Simulation summary

Q: What does DFT-PBEsol give for antisite disorder in RhSi (Pnma) (long-range order parameter 0.50, where 1 is ordered and 0 random) (remark: the lattice partly rebuilt itself on relaxing; a cell changed shape, which a film might not allow; not fully relaxed)?
A: The root-mean-square displacement of the atoms from their lattice sites is 1.20 Å and the largest principal strain against the perfect crystal at equal volume (in any cell, uncertain by up to 2 points) is 13.1 %.

Q: What does DFT-PBEsol give for C randomly substituted for Mo in trimolybdenum silicide (Mo3Si) (Pm-3n) (concentration 8% on the molybdenum sublattice, 6.2 per 100 sites overall) (remark: many defects may have changed form on relaxing)?
A: The root-mean-square displacement of the atoms from their lattice sites is 0.30 Å and the largest principal strain against the perfect crystal at equal volume (in any cell, uncertain by up to 2 points) is 1.5 %.

Task: estimate the DFT-PBEsol result for Ta randomly substituted for Al in nickel monoaluminide (NiAl) (Pm-3m) (defect concentration 24% on the Al sublattice, 11.8 per 100 sites overall, FM starting configuration).
Answer: root-mean-square displacement of the atoms from their lattice sites 0.12 Å and largest principal strain against the perfect crystal at equal volume (in any cell, uncertain by up to 2 points) 1.5 %

Q: What does DFT-PBEsol give for W randomly substituted for Hf in hafnium nitride (HfN) (Fm-3m) (concentration 24% on the hafnium sublattice, 12.0 per 100 sites overall)?
A: The root-mean-square displacement of the atoms from their lattice sites is 0.11 Å and the largest principal strain against the perfect crystal at equal volume (in any cell, uncertain by up to 2 points) is 0.5 %.